a NaCl(100)/NaLuS2(10-14) stack was studied in r²SCAN+rVV10, where its work of separation equals 0.772 J/m², its shortest distance across equals 2.74 Å and its interface dipole equals -0.931 eV.